At the HSE06 hybrid DFT level, a vacancy of Ge next to a vacancy of Ge in diamond-cubic Ge (space group Fd-3m) (net spin 1 μB at charge -1 and 2 μB at charge -2) (remark: the spin is unsure; a lower electronic state was found; less sure for a partly filled level; depends on the cell's size; such energies were too low in their lab check) shows a vertical photoluminescence energy for electron capture at charge -1 of 0.45 eV, a vertical optical transition energy for electron ionization at q = -2 of 0.50 eV, a vertical photoluminescence energy for hole capture at charge -2 of 0.29 eV and a vertical optical ionization energy, hole to the valence band, initial charge state -1 of 0.34 eV.
At the HSE06 hybrid DFT level, Hf-site Sc neighboring an O monovacancy in ZrHfO4 (space group #7) (on the O site with 2 Hf + 2 Zr neighbours at a mean 2.19 Å, net spin 1 μB at charge -2 and 0 μB at charge -3, in a metastable form at charge -3) (remark: the pair isn't bound at some charges; the host also self-traps holes; such energies were too low in their lab check) shows a vertical photoluminescence energy for hole capture at charge -3 of 4.79 eV.
According to r2SCAN meta-GGA, Ti-site Sc in anatase (TiO2) (net spin 1 μB at charge 0 and 0 μB at charge -1) (remark: the same atoms are lower as another defect; such energies were too low in their lab check) has a vertical photoluminescence energy for electron capture at charge 0 of 1.27 eV.
At the r2SCAN meta-GGA level, an interstitial C atom in baddeleyite (ZrO2) (net spin 1 μB at charge +3 and 0 μB at charge +2, in a metastable form at charge +2) (remark: one charge is never the lowest (negative U); the host also self-traps holes; such energies were too low in their lab check) shows a vertical photoluminescence energy for hole capture at charge +2 of 0.11 eV and a vertical optical ionization energy, hole to the valence band, initial charge state +3 of 3.42 eV.
According to r2SCAN meta-GGA, O-site C in corundum (Al2O3) (net spin 1 μB at charge -1 and 0 μB at charge -2, in a metastable form at charge -1) (remark: such energies were too low in their lab check) has a vertical photoluminescence energy for electron capture at charge -1 of 2.23 eV, a vertical optical transition energy for electron ionization at q = -2 of 4.98 eV, a vertical photoluminescence energy for hole capture at charge -2 of 2.17 eV and a vertical optical ionization energy, hole to the valence band, initial charge state -1 of 4.92 eV.
According to HSE06 hybrid DFT, Ag on Ga's site in CuAu-I ordered InGaAs2 (space group P-4m2) (net spin 1 μB at charge -1 and 0 μB at charge -2) (remark: such energies were too low in their lab check) has a vertical photoluminescence energy for electron capture at charge -1 of 0.05 eV, a vertical optical transition energy for electron ionization at q = -2 of 0.23 eV, a vertical photoluminescence energy for hole capture at charge -2 of 0.40 eV and a vertical optical ionization energy, hole to the valence band, initial charge state -1 of 0.58 eV.
According to DD-r2SCAN, O-site N neighboring an In monovacancy in bixbyite In2O3 (space group #206) (on the In site with 6 O neighbours at a mean 2.19 Å, net spin 0 μB at charge +2 and 1 μB at charge +1) (remark: it has rearranged away from the named sites; one charge is never the lowest (negative U); the host also self-traps holes; such values missed their lab check) has a vertical photoluminescence energy for hole capture at charge +1 of 1.10 eV.
According to r2SCAN meta-GGA, an O monovacancy neighboring an interstitial H atom in monoclinic HfO2 (on the O site with 3 Hf neighbours at a mean 2.08 Å, net spin 0 μB at charge +1 and 1 μB at charge 0) (remark: one charge is never the lowest (negative U); the host also self-traps holes; such energies were too low in their lab check) has a vertical photoluminescence energy for hole capture at charge 0 of 3.58 eV.
According to HISS, Si-site C neighboring an interstitial F atom in alpha-quartz SiO2 (space group #154) (net spin 0 μB at charge +1 and 1 μB at charge 0) (remark: the same atoms are lower as another defect; a lower electronic state was found; it has rearranged away from the named sites; such values missed their lab check) has a vertical photoluminescence energy for electron capture at charge +1 of 0.88 eV and a vertical optical ionization energy, hole to the valence band, initial charge state +1 of 8.09 eV.
At the HISS level, La-site Ca in rhombohedral perovskite AlLaO3 (net spin 2 μB at charge +1 and 1 μB at charge 0) (remark: such values missed their lab check) shows a vertical photoluminescence energy for electron capture at charge +1 of 4.33 eV and a vertical optical ionization energy, hole to the valence band, initial charge state +1 of 1.83 eV.
At the HISS level, O-site F neighboring a Ga monovacancy in beta-Ga2O3 (space group #12) (on the Ga site with 4 O neighbours at a mean 1.84 Å and the O site with 3 Ga neighbours at a mean 1.91 Å, net spin 3 μB at charge +1 and 2 μB at charge 0, in a metastable form at charge +1) (remark: such values missed their lab check) shows a vertical photoluminescence energy for electron capture at charge +1 of 2.64 eV.
According to r2SCAN meta-GGA, Al-site Ga neighboring a N monovacancy in wurtzite AlN (net spin 0 μB at charge +3 and 1 μB at charge +2) (remark: such energies were too low in their lab check) has a vertical photoluminescence energy for electron capture at charge +3 of 3.58 eV and a vertical optical ionization energy, hole to the valence band, initial charge state +3 of 1.33 eV.
According to HISS, In-site Cu in cubic InP (space group #216) (net spin 1 μB at charge -1 and 0 μB at charge -2) (remark: such values missed their lab check) has a vertical photoluminescence energy for electron capture at charge -1 of 0.81 eV, a vertical optical transition energy for electron ionization at q = -2 of 1.09 eV, a vertical photoluminescence energy for hole capture at charge -2 of 0.64 eV and a vertical optical ionization energy, hole to the valence band, initial charge state -1 of 0.92 eV.
According to HISS, Ge-site Fe in rutile GeO2 (space group #136) (net spin 4 μB at charge 0 and 5 μB at charge -1, in a metastable form at charge 0) (remark: such values missed their lab check) has a vertical photoluminescence energy for electron capture at charge 0 of 2.63 eV, a vertical optical transition energy for electron ionization at q = -1 of 4.90 eV, a vertical photoluminescence energy for hole capture at charge -1 of 0.14 eV and a vertical optical ionization energy, hole to the valence band, initial charge state 0 of 2.41 eV.
At the DD-r2SCAN level, Cd-site Ni in zinc-blende CdTe (space group #216) (net spin 2 μB at charge 0 and 1 μB at charge -1) (remark: such values missed their lab check) shows a vertical photoluminescence energy for electron capture at charge 0 of 0.23 eV, a vertical optical transition energy for electron ionization at q = -1 of 0.57 eV, a vertical photoluminescence energy for hole capture at charge -1 of 1.23 eV and a vertical optical ionization energy, hole to the valence band, initial charge state 0 of 1.57 eV.
At the r2SCAN meta-GGA level, Si-site P neighboring Si-site P in beta-Si3N4 (net spin 1 μB at charge +1 and 0 μB at charge 0, in a metastable form at charge 0) (remark: one charge is never the lowest (negative U); such energies were too low in their lab check) shows a vertical photoluminescence energy for electron capture at charge +1 of 1.12 eV, a vertical optical transition energy for electron ionization at q = 0 of 3.91 eV, a vertical photoluminescence energy for hole capture at charge 0 of 1.08 eV and a vertical optical ionization energy, hole to the valence band, initial charge state +1 of 3.87 eV.
According to DD-r2SCAN, Ga-site Rh in 3C-GaP (net spin 3 μB at charge -1 and 2 μB at charge -2) (remark: such values missed their lab check) has a vertical photoluminescence energy for electron capture at charge -1 of 0.33 eV, a vertical optical transition energy for electron ionization at q = -2 of 0.72 eV, a vertical photoluminescence energy for hole capture at charge -2 of 1.64 eV and a vertical optical ionization energy, hole to the valence band, initial charge state -1 of 2.02 eV.
According to HISS, Ga-site Si neighboring an interstitial F atom in ZnGaInO4 (space group #10) (with its cations ordered, net spin 2 μB at charge +2 and 1 μB at charge +1) (remark: the same atoms are lower as another defect; the pair isn't bound at some charges; such values missed their lab check) has a vertical photoluminescence energy for electron capture at charge +2 of 1.94 eV and a vertical optical ionization energy, hole to the valence band, initial charge state +2 of 2.10 eV.
At the r2SCAN meta-GGA level, Si-site Ge neighboring Si-site Mg in 4H-SiC (on the hexagonal site of Si and the quasi-cubic site of Si, net spin 2 μB at charge 0 and 1 μB at charge -1) (remark: the pair isn't bound at some charges; such energies were too low in their lab check) shows a vertical photoluminescence energy for electron capture at charge 0 of 1.95 eV, a vertical optical transition energy for electron ionization at q = -1 of 2.35 eV, a vertical photoluminescence energy for hole capture at charge -1 of 0.25 eV and a vertical optical ionization energy, hole to the valence band, initial charge state 0 of 0.65 eV.
According to r2SCAN meta-GGA, Zn-site Ag neighboring a Zn monovacancy in B4 ZnO (net spin 0 μB at charge -1 and 1 μB at charge -2) (remark: such energies were too low in their lab check) has a vertical photoluminescence energy for electron capture at charge -1 of 0.11 eV, a vertical optical transition energy for electron ionization at q = -2 of 0.91 eV, a vertical photoluminescence energy for hole capture at charge -2 of 0.35 eV and a vertical optical ionization energy, hole to the valence band, initial charge state -1 of 1.15 eV.
According to HISS, a vacancy of Sc in cubic Sc2O3 (space group Ia-3) (on the Sc site with 6 O neighbours at a mean 2.12 Å, net spin 1 μB at charge -2 and 0 μB at charge -3) (remark: one charge is never the lowest (negative U); such values missed their lab check) has a vertical photoluminescence energy for electron capture at charge -2 of 3.04 eV, a vertical optical transition energy for electron ionization at q = -3 of 5.97 eV, a vertical photoluminescence energy for hole capture at charge -3 of 0.68 eV and a vertical optical ionization energy, hole to the valence band, initial charge state -2 of 3.61 eV.
According to HISS, Si-site B in zircon-type HfSiO4 (net spin 1 μB at charge 0 and 0 μB at charge -1) (remark: such values missed their lab check) has a vertical photoluminescence energy for electron capture at charge 0 of 4.27 eV, a vertical optical transition energy for electron ionization at q = -1 of 7.88 eV, a vertical photoluminescence energy for hole capture at charge -1 of 0.33 eV and a vertical optical ionization energy, hole to the valence band, initial charge state 0 of 3.94 eV.
At the HISS level, an interstitial H atom in cubic Y2O3 (net spin 1 μB at charge 0 and 0 μB at charge -1, in a metastable form at charge 0) (remark: one charge is never the lowest (negative U); the host also self-traps holes; such values missed their lab check) shows a vertical photoluminescence energy for hole capture at charge -1 of 0.82 eV and a vertical optical ionization energy, hole to the valence band, initial charge state 0 of 3.99 eV.
According to r2SCAN meta-GGA, Ti-site Cu in tetragonal TiSrO3 (net spin 1 μB at charge +2 and 0 μB at charge +1) (remark: depends on the cell's size; may include a distortion of the host itself; such energies were too low in their lab check) has a vertical photoluminescence energy for electron capture at charge +2 of 1.30 eV and a vertical optical ionization energy, hole to the valence band, initial charge state +2 of 1.00 eV.